Calculated properties

Crystal & Symmetry & System & Method & Remark & Result \\
\hline
monoclinic B$_{3}$CN$_{2}$Rb$_{2}$Sr & C2 & - & r2SCAN+rVV10 & - & energy of formation -0.7 eV per atom \\
monoclinic HfO$_{4}$Ti (111) & P2/c & - & r²SCAN & - & surface energy 1.3 J/m² \\
orthorhombic CrF$_{7}$Sn & Imma & - & HSE06 & - & calculated band gap 5.6 eV \\
tetragonal CsCu$_{4}$Ni$_{20}$Ta$_{4}$Te$_{4}$ & P4/mmm & - & r2SCAN+rVV10 & - & density 8.94 g/cm³; cohesive energy 5.05 eV/atom; states at Fermi level 0.338 per eV per atom \\
La2SiO5 & P21/c & - & an estimate of Ce³⁺'s light (r2SCAN+U ΔSCF and a learned potential's force constants) & - & estimated Stokes shift of Ce³⁺ 0.17 eV; estimated width of each of Ce³⁺'s two emission bands at 300 K 172 meV \\
rhombohedral Al$_{2}$C & R$\bar{3}$m & - & r²SCAN & - & volume 13 Å³ per atom \\
Sr8Zn4Ta3SbO20F4 & P1 & - & HSE06 & - & calculated band gap 5.4 eV \\
Ba4GeP4 & P-43n & - & r2SCAN+rVV10 & - & calculated band gap 1.2 eV \\
rhombohedral La$_{3}$LiO$_{12}$Sb$_{2}$SrZn & R3 & - & HSE06 & - & calculated least direct gap 5.21 eV; calculated band gap with spin-orbit coupling 5.10 eV \\
monoclinic CoLa$_{2}$O$_{6}$Sc & P2$_{1}$/c & - & r²SCAN & - & volume 12 Å³ per atom \\
hexagonal MoO$_{3}$ & P6$_{3}$ & - & r²SCAN & - & bulk modulus 43 GPa \\
tetragonal Au$_{2}$Ta$_{3}$ (112) & I4/mmm & - & r2SCAN+rVV10 & - & work function 4.5 eV \\
rhombohedral Al$_{3}$Sc$_{2}$W & R$\bar{3}$m & - & PBEsol, Reuss's bound at 300 K & - & Reuss bulk modulus at 300 K by PBEsol 112.4 GPa \\
orthorhombic Mg$_{2}$SeTe & Pmmn & - & r2SCAN+rVV10 & - & net moment 0.0 μB per atom \\
hexagonal AlFeIr$_{3}$Li & P$\bar{6}$ & - & r²SCAN & - & calculated band gap 0.0 eV \\
rhombohedral GeO$_{3}$Sn & R$\bar{3}$ & - & r²SCAN & - & energy of formation -1.7 eV per atom \\
tetragonal BeCu$_{2}$GeS$_{4}$ & I$\bar{4}$2m & - & r2SCAN+rVV10 & - & net moment 0.0 μB per atom \\
cubic NiO$_{6}$V$_{3}$ (110) & Ia$\bar{3}$ & - & r²SCAN & - & surface energy 1.2 J/m² \\
NaGdCoWO6 & P21 & - & HSE06 & - & net moment 0.0 μB per atom \\
orthorhombic LaLuO$_{3}$ (100) & Pnma & - & r²SCAN & - & ionization potential 5.5 eV \\
rhombohedral Li$_{2}$Sn$_{2}$SrTe$_{4}$ & R$\bar{3}$m & - & HSE06 & - & calculated band gap 1.7 eV \\
K15Al17Se32 & P1 & - & r²SCAN & - & energy of formation -1.3 eV per atom \\
monoclinic CoFeMn & P2$_{1}$/m & - & r²SCAN & - & net moment 2.7 μB per atom \\
orthorhombic Ag$_{47}$BiS$_{24}$ (001) & Amm2 & alternate slab termination & r²SCAN & - & surface energy 0.3 J/m² \\
monoclinic Sc$_{11}$Te$_{16}$ & P2/m & - & r2SCAN+rVV10 & - & shear modulus 30 GPa; Young's modulus 74 GPa \\
orthorhombic GaHo$_{4}$S$_{9}$Sb & Aea2 & - & HSE06 & 4f levels left out & calculated least direct gap 3.21 eV \\
NaAgSc2O4 & P-3m1 & - & r2SCAN+rVV10 & - & net moment 0.0 μB per atom \\
monoclinic HNaTeZn & P2$_{1}$/m & - & r2SCAN+rVV10 & - & density 3.99 g/cm³; energy above competing phases 72 meV/atom; cohesive energy 2.39 eV/atom \\
PtAu2Se4 & P2/m & - & r2SCAN+D4 & - & volume 25 Å³ per atom \\
orthorhombic Cs$_{2}$O$_{4}$Te (010) & Pnma & - & r²SCAN & - & surface energy 0.2 J/m² \\
monoclinic CdMg$_{2}$S$_{5}$Zn$_{2}$ & C2 & - & a search for surface states (r2SCAN) & may differ on a face or cut of like energy & calculated reach of empty surface states into the gap 0.00 eV; calculated reach of filled surface states into the gap 0.06 eV; calculated part of the gap that surface states fill 0.06 eV \\
monoclinic CuLa$_{2}$O$_{12}$Se$_{4}$ & P2$_{1}$/c & - & r2SCAN+U+rVV10 & - & net moment 0.0 μB per atom \\